Calculated properties

| Formula | Symmetry | System | Method | Remark | Result |
|---|---|---|---|---|---|
| anatase TiO2 with 4 Si for Ti in 8 formula units | - | one quasi-random cell, stress-free, space group P2221 | DFT-LDA | not checked against measurements | calculated band gap 1.8 eV |
| Mo self-diffusion along the coincidence interface of Mo(110) with Ta-terminated WC-type TaN(0001) | - | 15:14 coincidence cell, rotation angle 0.4°, TaN strained by 1.4% and -0.7% | RPBE | the same calculation in r2SCAN missed its lab check; an idealized interface; metastable, as the host can rebuild around the defect | formation energy of the Mo self-interstitial 5.06 eV |
| amorphous indium-zinc oxide (5:1 In:Zn) | - | O atom (bonded to 3 In; 3.23 Å from the defect) at an O vacancy (charge +2; the missing O was bonded to 3 In; nearest metals In at 2.0 Å, In at 2.3 Å, In at 2.7 Å, In at 3.2 Å and In at 3.3 Å) | LAK on r²SCAN geometries | such values missed their lab check; a learned potential made the glass | quadrupole coupling C_Q of ¹⁷O 5.25 MHz |
| clean Co(0001) | - | tricarbonyl(trimethylenemethane)ruthenium adsorbed on a full inhibitor layer of acetylacetone (enol) (bound by Hacac → C5H7O2* + ½ H2; 2.7 per nm²), 1.47 nm² surface unit cell | transition-state theory on r²SCAN+rVV10 | not checked against measurements; with estimated vibrations | log10 of the rate constant of molecular desorption in s⁻¹ (150 °C) 12.4 |
| gaseous Ta(NEt2)2⁺ | - | singlet, rearranged, cation of: bis(diethylamido)tantalum | r²SCAN-D4//ωB97X-D3(BJ) | a ground state's spin is unsure | electronic energy of the triplet relative to the singlet -0.01 eV |
| [Fe(H₂O)₆]^3+ + C₂H₂N₃^- <=> [Fe(C₂H₃N₃)(OH)(H₂O)₄]^2+ + H₂O (aqueous) | - | ligand, in any protonation state: 1,2,4-triazole | r²SCAN-D4/SMD//B3LYP-D4 with no outer waters | the same calculation in ωB97M-V/SMD missed its lab check; the method's mean absolute error on like measurements is 8.8 log units | log10 of the binding constant at 25 °C 24.6 |
| amorphous In-Ga-Zn-O (In:Ga:Zn = 2:1:2) | - | Zn atom (bonded to 5 O at 1.93 to 2.23 Å), quenched structure 3, no defects | LAK on r²SCAN geometries | such values missed their lab check; a learned potential made the glass | quadrupole coupling C_Q of ⁶⁷Zn 36.3 MHz |
| osmium | P6₃/mmc, No. 194 | free-standing [101̄0] nanowire (d = 0.48 nm), 6 atoms per unit cell, T = 300 K, transport along the wire axis | RPBE on rescaled r²SCAN geometries | not checked against measurements | ballistic conductance 3.35 G₀; ballistic conductance per cross-sectional area 1.44 ×10¹⁵ S/m²; ratio to the bulk's ballistic conductance per area 1.29; ratio to the bulk's conductivity (at the same constant relaxation time) 0.589; share of the ballistic conductance in the majority spin channel 59 % |
| transition state for inward diffusion of C at CoSi(100) with mixed Co/Si termination | - | C coverage 1.3 atoms/nm², between the most stable subsurface sites at depths of up to 2.15 Å and 2.15–4.3 Å | rev-vdW-DF2 | - | vibrational frequency of C in the fixed host (lower of two modes across the path) 470 cm⁻¹; vibrational frequency of C in the fixed host (higher of two modes across the path) 650 cm⁻¹ |
| two-atom system of uncharged Hf and Au in free space | - | head-on approach along the lowest potential curve found, at the stated c.m. energy | scalar-relativistic MP2 | not checked against measurements; lacks spin-orbit coupling, which matters here; less sure, as one determinant describes the pair poorly | distance of closest approach (at 30 eV) 1.481 Å |
| OH-terminated α-Al₂O₃(0001) with 15.3 bridging OH nm⁻² | - | band of the symmetric C-H stretch of CH3 bonded to Si (3 modes per cell) at the reacting site after the step O-H* + SiMe3(NMe2) → O-SiMe3* + HNMe2, 1.4 nm² supercell | r²SCAN+rVV10 | such values missed their lab check in r2SCAN+rVV10; the product may have lower forms | harmonic wavenumber (intensity-weighted mean) 2999 cm-1; anharmonic wavenumber (Morse estimate) 2870 cm-1; harmonic wavenumber with D in place of H 2155 cm-1 |
| YAG (YAG) | Ia3̄d, No. 230 | interstitial Zn | r²SCAN with HSE06 band edges | a lower state may be missing; a charge may not be stable; the host's gap may be too narrow | transition level above valence band (+2/+1) 5.33 eV; transition level below conduction band (+2/+1) 0.92 eV; transition level above valence band (+1/0) 5.34 eV; transition level below conduction band (+1/0) 0.91 eV |